First-principles data

Within r2SCAN on HSE06 geometries, a vacant oxygen site in α-quartz germanium dioxide in P3121 (charge +1, spin 1/2, about C1 symmetry, nucleus: Ge with 4 O at 1.74 to 1.75 Å, 3.18 Å from the atom with the most spin) (remark: this charge is never the stable one) is found to have a C_Q(⁷³Ge) of 7.89 MHz and a net unpaired spin inside the atomic Voronoi polyhedron of 0.014 electrons.